DFT results

4H-silicon carbide, complex formed by a vacancy on the C sublattice and Si on the C site ($\mathrm{V_{C}}$–$\mathrm{Si_{C}}$), 4H polytype, charge 0, C1 symmetry, local vibrational mode: the highest of 2, in a phonon gap
functional: r2SCAN meta-GGA
mode kinetic energy fraction on the defect Si: 0.42
kinetic-energy fraction of the mode carried by the higher-contributing of 2 Si atoms 2.17 Å from the defect's Si: 0.24
fraction of the mode's kinetic energy on a Si atom 2.17 Å from the defect Si (smaller fraction of 2 such atoms): 0.17
tilt of the defect Si atom's oscillation direction away from the c-axis: 26 deg

diamond cubic silicon, complex formed by N at an interstitial site and Bi on a lattice site ($\mathrm{N_{i}}$–$\mathrm{Bi_{Si}}$), charge +2, Cs symmetry, local vibrational mode: the highest of 3
functional: r2SCAN meta-GGA
mode kinetic energy fraction on the defect N: 0.76
fractional contribution to the mode kinetic energy from a Si neighbour 1.71 Å away from the N of the defect: 0.14
fractional contribution to the mode kinetic energy from a Si neighbour 1.74 Å away from the N of the defect: 0.05
fractional contribution to the mode kinetic energy from a Si neighbour 1.78 Å away from the N of the defect: 0.05
displacement angle θ relative to ⟨111⟩ (defect N): 2 deg

alpha-quartz silica (P3$_2$21, trigonal), complex formed by a vacancy on the O sublattice and a C-for-Si substitution ($\mathrm{V_{O}}$–$\mathrm{C_{Si}}$), charge +2, C1 symmetry, local vibrational mode: the highest of 2 found about its light atoms, mainly a stretch of O-C
functional: r2SCAN meta-GGA
remark: further local modes may be missing
mode kinetic energy fraction on the defect C: 0.66
fraction of the mode's kinetic energy on one O atom 1.27 Å from the defect C atom: 0.23
fraction of the mode's kinetic energy on one O atom 1.28 Å from the defect C atom: 0.05
tilt of the defect C atom's oscillation direction away from the c-axis: 47 deg